{"compound": "cubic Ir", "space_group": "Fm-3m", "system": "pure shear stress on the (001) plane in the [100] direction", "method": "r2SCAN", "separation of the neighboring iridium atoms pulled apart most when sheared to 0% strain [angstrom]": 2.718, "separation of the neighboring iridium atoms pulled apart most when sheared to 1.4% strain [angstrom]": 2.737, "separation of the neighboring iridium atoms pulled apart most when sheared to 3.5% strain [angstrom]": 2.769, "separation of the neighboring iridium atoms pulled apart most when sheared to 7% strain [angstrom]": 2.828, "separation of the neighboring iridium atoms pulled apart most when sheared to 10.5% strain [angstrom]": 2.894}